Q: What does PBE give for a neutral vacancy on the Cd sublattice (V_Cd) in Al2Cd [I4/mmm, No. 139] (Cd-rich environment, 27 atoms per supercell)?
A: The formation enthalpy is 0.4 eV.

Task: estimate the PBEsol result for a neutral vacancy on the S sublattice (V_S) (site 2 of 2) in ordered MgS0.5Se0.5 [R3m, No. 160] (32-atom supercell, referenced to the pure elements) (remark: doubtful: it includes the strain energy of another functional's geometry).
Answer: formation enthalpy 4.3 eV

Q: What does SevenNet-l3i5+D3(BJ) (machine-learned potential) give for a neutral P interstitial (P_i) in ordered GaP0.5As0.5 [R3m, No. 160] (32-atom supercell, referenced to the pure elements)?
A: The formation enthalpy is 2.6 eV.

Task: estimate the PBEsol result for neutral Pt on the Si site (Pt_Si) in alpha-diplatinum silicide (Pt-rich environment, 24 atoms per supercell).
Answer: formation enthalpy 1.6 eV

Task: estimate the LDA result for a neutral vacancy on the Si sublattice (V_Si) (site 12 of 13) in Si13Sn [Cm, No. 8] (Sn-rich environment, 42 atoms per supercell) (remark: doubtful: it includes the strain energy of another functional's geometry).
Answer: formation enthalpy 3.8 eV

Q: What does SevenNet-l3i5 (machine-learned potential) give for a neutral vacancy on the Sc sublattice (V_Sc) in half-Heusler NiSbSc (24-atom supercell, referenced to the pure elements)?
A: The formation enthalpy is 3.7 eV.

Q: What does SevenNet-0 (machine-learned potential) give for a neutral vacancy on the Sb sublattice (V_Sb) (site 1 of 5) in ordered Ga0.4Al0.6Sb [R3m, No. 160] (30-atom supercell, referenced to the pure elements)?
A: The formation enthalpy is 1.7 eV.

Task: estimate the PBEsol result for a neutral vacancy on the S sublattice (V_S) (site 1 of 4) in S4SeTeZn6 [P3m1, No. 156] (36-atom supercell, referenced to the pure elements).
Answer: formation enthalpy 3.9 eV